First-principles data

A La substitutional in diamond cubic Si (Fd-3m) was studied in DD-RSH-CAM, where its minimum La–Si interatomic distance in charge state +1 equals 2.80 angstrom, its distance of the La atom from the lattice site, charge +1 equals 1.14 angstrom, its minimum La–Si interatomic distance in charge state 0 equals 2.89 angstrom, its distance of the La atom from the lattice site, charge 0 equals 1.14 angstrom, its minimum La–Si interatomic distance in charge state -1 equals 2.83 angstrom and its distance of the La atom from the lattice site, charge -1 equals 1.16 angstrom.

Within DLPNO-CCSD(T)/CBS//B3LYP-D4 plus ωB97M-V/SMD solvation, the oxidation of the Si-Si bond in the silicon cluster model SiH(SiH₃)(OH)-SiH₃ by H₂O₂ in aqueous solution (3 extra explicit waters, c(etchant) = 1 mol/L, oxidation in one step) (remark: this method missed its lab check; a lower path may exist) is found to have a free energy of activation ΔG_act (25 °C, max. rise from reactants or any prior minimum) of 106.5 kJ mol⁻¹ and a per-bond log10 TST rate (rate in s⁻¹) for 1 M etchant at T = 25 °C of -5.9.

Within PBE0-D3(BJ)//ωB97X-D3(BJ), the reaction Ge(SiCl₃)Cl₃(g) → Ge(SiCl₃)Cl₂(g) + Cl(g) (remark: not checked against measurements) is found to have a bond strength (BDE, 0 K) of 3.77 eV.

Vacancy-assisted Ta migration in AlRu (Pm-3m) (substitutional on the Al site, paired with V_Al) was studied in RPBE on r²SCAN geometries (remark: not checked against measurements; the vacancy wasn't relaxed in its final electronic state), where its solute–vacancy binding enthalpy at 0 K (positive when the pair is bound) equals -0.06 eV.